## Cu₂GaTe₂Se [Cc]
r2SCAN+rVV10 results
C44: 13.0 GPa
C55: 17.9 GPa
C66: 25.5 GPa
C15: 7.2 GPa
C25: -6.4 GPa
C35: -1.7 GPa

## CaMg₃Ni [Cmmm]
r2SCAN results
C11: 71.5 GPa
C12: 21.8 GPa
C13: 42.2 GPa
C22: 64.5 GPa
C23: 30.7 GPa
C33: 64.9 GPa

## Cs₂RbAlAs₂ [Ibam]
r2SCAN+rVV10 results
C11: 28.8 GPa
C12: 9.1 GPa
C13: 5.2 GPa
C22: 32.4 GPa
C23: 11.8 GPa
C33: 51.2 GPa

## K2UTcO6 [Fm-3m]
r2SCAN results
C11: 335 GPa
C12: 79.8 GPa
C44: 64.5 GPa

## ScAg₂Al [P6₃/mmc]
r2SCAN results
C11: 172 GPa
C12: 79.8 GPa
C13: 54.6 GPa
C33: 177 GPa
C44: 39.9 GPa

## C₄H₄CuIN₂S [P-1]
r2SCAN+rVV10 results
C44: 14.6 GPa
C55: 7.5 GPa
C66: 11.7 GPa
C14: -1.4 GPa
C15: -0.6 GPa
C16: -2.7 GPa

## CoMn₂O₆ [C2/m]
r2SCAN+U+rVV10 results
C44: 72.3 GPa
C55: 89.9 GPa
C66: 72.9 GPa
C15: 68.8 GPa
C25: 27.1 GPa
C35: 84.6 GPa

## CaBi₂ [Cmcm]
r2SCAN+rVV10 results
C11: 77.8 GPa
C12: 19.9 GPa
C13: 44.9 GPa
C22: 60.3 GPa
C23: 26.9 GPa
C33: 69.0 GPa

## Pd5Bi4 [C2/m]
r2SCAN results
C44: 36.3 GPa
C55: 31.0 GPa
C66: 26.4 GPa
C15: 1.9 GPa
C25: 3.6 GPa
C35: 4.4 GPa

## BaGe₄O₉ [P321]
r2SCAN results
C11: 156 GPa
C12: 68.6 GPa
C13: 64.9 GPa
C33: 183 GPa
C44: 52.3 GPa
C14: 3.8 GPa

## Ba2PdO3 [Immm]
r2SCAN results
C44: 45.1 GPa
C55: 33.2 GPa
C66: 41.3 GPa

## CsRbGeS₃ [C2/m]
r2SCAN+rVV10 results
C44: 6.0 GPa
C55: 13.4 GPa
C66: 4.1 GPa
C15: 7.8 GPa
C25: -0.5 GPa
C35: -2.5 GPa